Simulation summary

| Compound | Space group | Theory | Remark | Result |
|---|---|---|---|---|
| In3PtSn8 | Pm-3m | r2SCAN+SOC | doubtful | electronic density of states near the Fermi level (within about 0.4 eV) 0.371 states/eV per atom |
| trigonal RbScGeBr$_{6}$ | P312, #149 | mBEEF | doubtful | effective mass of electrons 7.19 mₑ |